crystal, case, theory, remark, result
Si-O bond breaking by H3PO4(aq) in SiO2 modeled as a Si(OH)2F-OSi(OH)3 cluster, "4 further explicit waters, etchant at 1 mol/L, associative path", ωB97M-V/SMD//B3LYP-D4, this method missed its lab check, "electronic energy of the pre-reaction complex with respect to the separated reactants -71.2 kJ mol⁻¹; electronic energy of TS1 (Si–O bond formation and H transfer) relative to the separated reactants -48.4 kJ mol⁻¹; E_el(INT1, adduct) − E_el(separated reactants) -62.7 kJ mol⁻¹; relative electronic energy of TS2 (H transfer, separated reactants as zero) -16.7 kJ mol⁻¹; electronic energy of the adduct intermediate IM2 with respect to the separated reactants -28.3 kJ mol⁻¹; electronic energy of the third saddle point (Si-O breaking) relative to the separated-reactant limit -28.4 kJ mol⁻¹"
Si-C bond oxidation of the low-k SiCOH model cluster Si(OSiH3)2(OH)-CH3 by aqueous H2O2/F⁻, "3 further explicit waters, etchant at 1 mol/L, its parts already together, multistep oxidation", ωB97M-V/SMD//B3LYP-D4, this method missed its lab check, electronic energy of the pre-reaction complex with respect to the separated reactants -48.2 kJ mol⁻¹; electronic energy of TS1 (Si–O bond formation and H transfer) relative to the separated reactants 14.0 kJ mol⁻¹; electronic energy of the intermediate adduct with respect to the isolated reactants 7.5 kJ mol⁻¹; electronic energy ΔE of the product complex referenced to the free reactants -387.4 kJ mol⁻¹
Al-P bond breaking by HCl(aq) in AlP modeled as an AlCl2(H2O)-PH2 cluster, "3 further explicit waters, etchant at 1 mol/L, its parts already together, a path on which the metal first binds the new group", ωB97M-V/SMD//B3LYP-D4, this method missed its lab check; includes the metal's uptake of water; the metal may hold too few waters, "electronic energy of the pre-reaction complex with respect to the separated reactants -52.0 kJ mol⁻¹; first transition-state electronic energy relative to separated reactants (H-transfer step) -24.0 kJ mol⁻¹; electronic energy of the first intermediate relative to the separated reactants (with the bond whole and no new group other than water on the metal) -154.5 kJ/mol; relative electronic energy of TS2 (Al–Cl bond forming, separated reactants = 0) -109.5 kJ mol⁻¹; E_el(INT2) − E_el(separated reactants) with the bond intact and a new non-H2O ligand on the metal -136.4 kJ mol⁻¹; electronic energy of the third saddle point (Al-P breaking) relative to the separated-reactant limit -132.8 kJ mol⁻¹"
Ge-Ge bond oxidation of Ge(GeH3)3-GeH3 (germanium cluster model) by H2O2 with F⁻ in aqueous solution, "3 further explicit waters, etchant at 1 mol/L, its parts already together, one-step oxidation", ωB97M-V/SMD//B3LYP-D4, this method missed its lab check, "electronic energy of the pre-reaction complex with respect to the separated reactants -29.0 kJ mol⁻¹; electronic energy of the transition state relative to the separated reactants (2 Ge-O bonds form, Ge-Ge breaks, O-O breaks and H transfer) 110.8 kJ/mol; electronic energy ΔE of the product complex referenced to the free reactants -366.2 kJ mol⁻¹"
aqueous reaction Si(OH)2F-OH + H2F3⁻ (Si–O bond scission), "3 further explicit waters, etchant at 1 mol/L, associative path", ωB97M-V/SMD//B3LYP-D4, this method missed its lab check, "electronic energy of the pre-reaction complex with respect to the separated reactants -64.1 kJ mol⁻¹; ΔE‡_el (separated reactants → TS1, Si-F bond formation) -42.8 kJ mol⁻¹; E_el(INT1, adduct) − E_el(separated reactants) -69.8 kJ mol⁻¹; electronic energy change from the isolated reactants to transition state 2 (3 transfers of hydrogen) -45.1 kJ mol⁻¹; electronic energy of the adduct intermediate IM2 with respect to the separated reactants -71.9 kJ mol⁻¹; electronic energy of the third saddle point (Si-O breaking) relative to the separated-reactant limit -58.9 kJ mol⁻¹"
aqueous-phase attack of the HF2⁻ ion that cleaves the Si–N bond of SiF3-NHSiH3 (a cluster representing silicon nitride), "6 further explicit waters, etchant at 1 mol/L, associative path", ωB97M-V/SMD//B3LYP-D4, this method missed its lab check, "electronic energy of the pre-reaction complex with respect to the separated reactants -10.4 kJ mol⁻¹; E_el(INT1, adduct) − E_el(separated reactants) -55.6 kJ mol⁻¹; electronic energy change from the isolated reactants to transition state 2 (4 transfers of hydrogen) -44.7 kJ mol⁻¹; electronic energy of the adduct intermediate IM2 with respect to the separated reactants -63.1 kJ mol⁻¹; electronic energy of the third transition state (2 hydrogen transfers) with respect to the isolated reactants -32.9 kJ mol⁻¹; electronic energy of the adduct (third intermediate) referenced to the infinitely separated reactants -63.7 kJ mol⁻¹"
the aqueous cleavage of the Sn-O bond of SnF3-OSn(OH)3 (a cluster model of SnO2) by acid hydrolysis with H3O⁺, "3 further explicit waters, etchant at 1 mol/L, hydrolysis", ωB97M-V/SMD//B3LYP-D4, "this method missed its lab check; includes the metal's uptake of water; the metal may hold too few waters; forms with a further bridge, which can be much lower, were left out", electronic energy of the pre-reaction complex with respect to the separated reactants -248.4 kJ mol⁻¹; electronic energy of the transition state relative to the separated reactants (Sn-O breaks and H transfer) -179.5 kJ/mol; electronic energy ΔE of the product complex referenced to the free reactants -209.8 kJ mol⁻¹
the aqueous cleavage of the Si-N bond of Si(NHSiH3)(OH)2-NHSiH3 (a cluster model of silicon nitride) by HF2⁻ with NH4⁺, "3 further explicit waters, etchant at 1 mol/L, its parts already together, associative path", ωB97M-V/SMD//B3LYP-D4, this method missed its lab check, "electronic energy of the pre-reaction complex with respect to the separated reactants -52.4 kJ mol⁻¹; ΔE‡_el (separated reactants → TS1, Si-F bond formation) -21.2 kJ mol⁻¹; E_el(INT1, adduct) − E_el(separated reactants) -43.4 kJ mol⁻¹; relative electronic energy of TS2 (H transfer, separated reactants as zero) -33.2 kJ mol⁻¹; electronic energy of the adduct intermediate IM2 with respect to the separated reactants -82.2 kJ mol⁻¹; electronic energy of the third saddle point (Si-N breaking) relative to the separated-reactant limit -72.5 kJ mol⁻¹"
NH4⁺-assisted cleavage by F⁻ of the Ge–Si bond in a GeH3-SiH3 cluster representing SiGe in water, "3 further explicit waters, etchant at 1 mol/L, its parts already together, direct path with no adduct", ωB97M-V/SMD//B3LYP-D4, this method missed its lab check, "electronic energy of the pre-reaction complex with respect to the separated reactants -23.3 kJ mol⁻¹; electronic energy of the first intermediate relative to the separated reactants (with the bond broken and a new group on the center) 106.9 kJ/mol; E_el(INT2, bond cleaved, new group on the center) − E_el(separated reactants) 107.2 kJ mol⁻¹; TS3 electronic energy (H transfer, vs. free reactants) 123.9 kJ mol⁻¹; electronic energy ΔE of the product complex referenced to the free reactants -2.2 kJ mol⁻¹"
Sc-N bond breaking by HF(aq) in ScN modeled as a ScCl2(H2O)-NHSc(OH)2(H2O) cluster, "3 further explicit waters, etchant at 1 mol/L, a path on which the metal first binds the new group", ωB97M-V/SMD//B3LYP-D4, "this method missed its lab check; includes the metal's uptake of water; the metal may hold too few waters; forms with a further bridge, which can be much lower, were left out", "electronic energy of the pre-reaction complex with respect to the separated reactants -185.4 kJ mol⁻¹; ΔE‡_el (separated reactants → TS1, Sc-F bond formation) -167.6 kJ mol⁻¹; electronic energy of the intermediate (bond intact, new non-water ligand on the metal) relative to separated reactants -219.5 kJ mol⁻¹; E_elec of transition state TS2 (Sc–N cleavage with 2-fold H transfer) relative to the sum of the isolated reactant energies -150.6 kJ mol⁻¹; electronic energy ΔE of the product complex referenced to the free reactants -265.9 kJ mol⁻¹"
aqueous oxidation of the Si-H bond of Si(CH3)3-H (a cluster model of hydrogen-rich SiC or SiCO) by H2O2, "3 further explicit waters, etchant at 1 mol/L, one-step oxidation", ωB97M-V/SMD//B3LYP-D4, this method missed its lab check, electronic energy of the pre-reaction complex with respect to the separated reactants -18.2 kJ mol⁻¹; electronic energy ΔE of the product complex referenced to the free reactants -472.1 kJ mol⁻¹
aqueous cleavage of the Si-Si bond of SiH(OSiH3)(SiH3)-SiH3 (a cluster model of silicon's native oxide) by HF with H3O⁺, "3 further explicit waters, etchant at 1 mol/L, its parts already together, direct path with no adduct", ωB97M-V/SMD//B3LYP-D4, this method missed its lab check, "electronic energy of the pre-reaction complex with respect to the separated reactants -30.9 kJ mol⁻¹; electronic energy of the transition state relative to the separated reactants (Si-F forms, Si-Si breaks and 4 H transfers) 49.5 kJ/mol; electronic energy ΔE of the product complex referenced to the free reactants -141.7 kJ mol⁻¹"
Al-N bond breaking by H3PO4(aq) in AlN modeled as an Al(OH)2(H2O)-NHAl(OH)2(H2O) cluster, "3 further explicit waters, etchant at 1 mol/L, a path on which the metal first binds the new group", ωB97M-V/SMD//B3LYP-D4, "this method missed its lab check; includes the metal's uptake of water; the metal may hold too few waters; forms with a further bridge, which can be much lower, were left out", "electronic energy of the pre-reaction complex with respect to the separated reactants -126.3 kJ mol⁻¹; ΔE‡_el (separated reactants → TS1, Al-O bond formation) -106.6 kJ mol⁻¹; electronic energy ΔE of the product complex referenced to the free reactants -198.6 kJ mol⁻¹"
aqueous H2O2 with HCl oxidizing the Ge-Ge bond of the germanium model cluster Ge(GeH3)3-GeH3, "3 further explicit waters, etchant at 1 mol/L, its parts already together, one-step oxidation", ωB97M-V/SMD//B3LYP-D4, this method missed its lab check, electronic energy of the pre-reaction complex with respect to the separated reactants -29.6 kJ mol⁻¹; electronic energy ΔE of the product complex referenced to the free reactants -386.8 kJ mol⁻¹
Ge cluster model GeH2(GeH3)-GeH3 undergoing Ge-Ge oxidation by HO2⁻ in water, "no further explicit waters, etchant at 1 mol/L, one-step oxidation", ωB97M-V/SMD//B3LYP-D4, "this method missed its lab check; with so few waters the separated reactants lie too high, so the etchant seems too reactive", "electronic energy of the pre-reaction complex with respect to the separated reactants -13.7 kJ mol⁻¹; electronic energy of the transition state relative to the separated reactants (2 Ge-O bonds form, Ge-Ge breaks and O-O breaks) 54.6 kJ/mol; electronic energy ΔE of the product complex referenced to the free reactants -367.2 kJ mol⁻¹"
Si–O bond cleavage in Si(CH2CH2CF3)(CH3)2-OSiH3 (silylated oxide or low-k film cluster model) by HF2⁻ in aqueous solution, "3 further explicit waters, etchant at 1 mol/L, associative path", ωB97M-V/SMD//B3LYP-D4, this method missed its lab check, "electronic energy of the pre-reaction complex with respect to the separated reactants -28.3 kJ mol⁻¹; ΔE_elec of TS1 (Si–F formation, 2 H transfers) vs. separated reactants 20.7 kJ mol⁻¹; electronic energy of the intermediate adduct with respect to the isolated reactants 5.0 kJ mol⁻¹; electronic energy of the second transition state (Si–O bond breaking with hydrogen transfer) with respect to the isolated reactants 16.7 kJ mol⁻¹; electronic energy ΔE of the product complex referenced to the free reactants -36.2 kJ mol⁻¹"
wet-etch step in which the Ge-O bond of the SiGe oxide model Ge(OH)3-OSiH3 is acid-hydrolyzed with aqueous H3O⁺, "no further explicit waters, etchant at 1 mol/L, associative path", ωB97M-V/SMD//B3LYP-D4, "this method missed its lab check; with so few waters the separated reactants lie too high, so the etchant seems too reactive", electronic energy of the pre-reaction complex with respect to the separated reactants -40.3 kJ mol⁻¹; electronic energy of TS1 (Ge–O bond formation and H transfer) relative to the separated reactants 2.1 kJ mol⁻¹; electronic energy of the intermediate adduct with respect to the isolated reactants -32.8 kJ mol⁻¹; electronic energy ΔE of the product complex referenced to the free reactants -16.7 kJ mol⁻¹
"Si(OH)3-H Si-H oxidation by H2O2 with HCl, aqueous", "3 further explicit waters, etchant at 1 mol/L, its parts already together, multistep oxidation", ωB97M-V/SMD//B3LYP-D4, this method missed its lab check, "electronic energy of the pre-reaction complex with respect to the separated reactants -51.1 kJ mol⁻¹; ΔE_elec of TS1 (Si–O formation, 2 H transfers) vs. separated reactants 14.8 kJ mol⁻¹; electronic energy of the intermediate adduct with respect to the isolated reactants -9.8 kJ mol⁻¹; electronic energy of the second transition state relative to the separated reactants (H-O forms, Si-H breaks, O-O breaks and 2 H transfers) 59.4 kJ/mol; electronic energy ΔE of the product complex referenced to the free reactants -509.2 kJ mol⁻¹"
In-P bond breaking by HF(aq) in InP modeled as an In(OH)2(H2O)-PH2 cluster, "6 further explicit waters, etchant at 1 mol/L, a path on which the metal first binds the new group", ωB97M-V/SMD//B3LYP-D4, this method missed its lab check; includes the metal's uptake of water; the metal may hold too few waters, electronic energy of the pre-reaction complex with respect to the separated reactants -117.3 kJ mol⁻¹; first transition-state electronic energy relative to separated reactants (H-transfer step) -33.9 kJ mol⁻¹; electronic energy of the first intermediate relative to the separated reactants (with the bond whole and no new group other than water on the metal) -84.8 kJ/mol; electronic energy of the second transition state relative to the separated reactants (In-F forms and In-O breaks) -57.8 kJ/mol; E_el(INT2) − E_el(separated reactants) with the bond intact and a new non-H2O ligand on the metal -92.2 kJ mol⁻¹; electronic energy ΔE of the product complex referenced to the free reactants -88.1 kJ mol⁻¹